Simulation summary

InGaN2(100) [Pmc2_1] [wurtzite (11-20)]/cuprous oxide (111) [Pn-3m] by r2SCAN+rVV10 => work of separation 1.81 J/m², shortest distance across 1.84 Å, interface dipole -0.760 eV